We ran PBEsol ΔSCF on r2SCAN+rVV10 geometries on an N atom (in C8H21HfN2S; bonded to 2 C and Hf; one of 2 alike) of the adsorbed product of the step O-Hf(NEt2)3* + H2S → O-Hf(NEt2)2(SH)* + HNEt2 (earlier: Hf(NEt2)4 binds at O-H and loses NEt2 as HNEt2) on (101) surface of α-cristobalite SiO2 with a single-silanol density of 4.9 nm⁻² (adsorbed at a surface density of 0.61 × 10¹⁴ per cm²) (remark: not checked against measurements; the product may have lower forms) and found that its core-level N 1s binding-energy shift (relative to N bonded to 2 C and Hf in gaseous Hf(NEt2)4) is 0.06 eV. When a Ru_i center in alpha-aluminum(III) oxide (R-3c, no. 167) (charge 0, spin 1, about S6 symmetry, nucleus: Ru with 2 Al at 2.20 Å and 6 O at 2.22 Å, part of the defect and with the most spin) is calculated with r2SCAN on HSE06 geometries (remark: not checked against measurements; the ground state is unsure), the quadrupole coupling eQVzz/h of ¹⁰¹Ru is 129 MHz.